Simulation summary

RPBE + a Boltzmann size-effect model predicts that Cu2ScAl in Fm-3m, #225 (single-crystalline, specularity parameter p = 0, average over crystal orientations) (remark: not checked against measurements; its bulk resistivity comes from a calculation that missed its lab check) has a ρ(295 K) of a square wire, w = h = 5 nm of 40.8 micro-ohm cm, a ρ(295 K) of a square wire, w = h = 10 nm of 27.6 micro-ohm cm, a ρ(295 K) of a square wire, w = h = 20 nm of 21.0 micro-ohm cm and a ρ(295 K) of a square wire, w = h = 50 nm of 17.1 micro-ohm cm. r2SCAN predicts that a defect pair of a zirconium vacancy defect and a titanium-for-zirconium substitution (Vac_{Zr}–Ti_{Zr}) in monoclinic ZrO2 in P21/c, #14 (at the global minimum of its migration energy profile) (remark: a rival form or path lies close; an unsure charge correction; not checked against measurements) has a relaxation volume in charge state -4 with the Fermi level at the valence band maximum of 8.4 Å³ and a relaxation volume of the defect with charge -4, electron chemical potential at the CBM of 8.0 Å³. r2SCAN+rVV10 predicts that an unsupported (010) nanosheet comprising 6 cationic layers of orthorhombic Pca21-Hf0.5Zr0.5O2 (each surface takes up 2 O as peroxide per 27 Å² cell, polar direction c, Hf and Zr ordered in alternate layers) (remark: not checked against measurements) has a cation interlayer distance d_1,2, counted from the surface and averaged over the two sides of the slab of 2.351 Å, a cation interlayer distance d_2,3, counted from the surface and averaged over the two sides of the slab of 2.693 Å and a cation interlayer distance d_3,4, counted from the surface and averaged over the two sides of the slab of 2.341 Å. r2SCAN on r2SCAN+rVV10 geometries gives intact adsorbed AlMe3 on amorphous Al2O3 with 7.2 OH per nm² (coverage 0.90 per nm²) (remark: one small patch, and a learned potential made the glass; the surface is metastable, as it has a lower form; at best metastable, as a reacted form is lower; a bond of the surface opens) a change in vacuum level on adsorption (after minus before) of 0.69 eV. PBE0-D3(BJ)//ωB97X-D3(BJ) predicts that gaseous TiI4 (name: titanium tetraiodide) (remark: not checked against measurements; probably a little low, as the bonds to iodine come out too short) has a vertical EA of 2.64 eV and a vertical detachment energy (VDE) of the anion of 3.22 eV. PW6B95-D3(BJ)//ωB97X-D3(BJ) gives gaseous Mo(OHCH2O)(OH)F2 (remark: the singlet is spin-contaminated, so the true gap may be twice this) a singlet–triplet splitting E(S) − E(T) of 32.6 kJ/mol. harmonic transition-state theory on r2SCAN+rVV10//rev-vdW-DF2 gives the dissociation of adsorbed SiH3I into adsorbed SiH2I and H on the Si/Ti-terminated Ti5Si3(0001) surface (remark: the same calculation in rev-vdW-DF2 missed its lab check on barriers; run without spin, with rev-vdW-DF2's change with spin added; the program warned about an electronic state; an adsorbate has partly split; the barrier may be too low, as DFT didn't follow the whole path; it probably has a faster way to split) a decadic logarithm of the forward rate coefficient in s⁻¹ at 200 °C of 9.7, a decadic logarithm of the forward rate coefficient in s⁻¹ at 300 °C of 10.3 and a decadic logarithm of the forward rate coefficient in s⁻¹ at 400 °C of 10.8. LDA predicts that TiO2 in the anatase structure with 1 interstitial Sc accompanying 3 Sc-for-Ti substitution per 12 formula units (most stable of the configurations tested, unstressed P1 structure, axes as in ideal anatase with a ≤ b, single-domain constant-strain values at 0 K) (remark: the same calculation in r2SCAN+rVV10 missed its lab check; a very soft mode makes the permittivity uncertain along one axis; functionals disagree over twofold along one direction; the cell is polar, so this may be a frozen ferroelectric's response) has a static relative permittivity εr (lowest principal value) of 19.3, a middle eigenvalue of the static dielectric tensor of 40.6 and a highest principal value of the static permittivity tensor of 267. PBEsol + non-self-consistent spin-orbit coupling on rescaled r2SCAN geometries predicts that a free-standing 4.98 nm thick (111) film of Ag in Fm-3m, #225 (number of atomic layers: 21, T: 300 K, transport axis: [10-1]) (remark: not checked against measurements) has a G_ball/W (ΔEF = -0.2 eV) of 56.6 G₀/nm, a G_ball/W (ΔEF = -0.1 eV) of 57.0 G₀/nm, a G_ball/W (ΔEF = +0.1 eV) of 58.0 G₀/nm and a G_ball/W (ΔEF = +0.2 eV) of 58.4 G₀/nm. binary-encounter-Bethe (BEB) theory on Hartree-Fock orbitals with an ωB97M-V threshold predicts that gaseous ZnF(NH2) (name: amidofluorozinc) (remark: not checked against measurements) has a peak electron-impact TICS of 6.14 Å² and an incident electron energy at maximum ionization cross section of 100 eV. rev-vdW-DF2 predicts that the reaction HBr* → Br* + H* on Si-terminated tetragonal MoSi2(112) has a dTS(Br-H), breaking bond of 1.62 Å, a magnitude of the TS imaginary frequency with the slab atoms held fixed of 132 cm⁻¹, a net adsorbate charge at the transition state from Bader analysis of -0.26 e and a ΔZPE‡ (forward) of -0.06 eV. rev-vdW-DF2 gives the surface reaction BHF2_ads → BF2_ads + H_ads on single-crystal Rh(111) (remark: this method missed its lab check; no saddle, as the path falls straight to the products; a reactant or product has no intact minimum) a barrier along the proposed path, relative to the gas-phase reactant of -0.20 eV.